[DFT-PBEsol] Lu2AsTe (R-3m): average volume per atom = 24.2 A^3/atom
[HSE03] ZrNb3C3 (R3m), at 3 GPa (remark: doubtful: the average over energy may be far from the value at the Fermi level itself, and can even change the other way): density of electronic states g(E) within roughly 0.2 eV on either side of the Fermi level = 0.592 states/eV per atom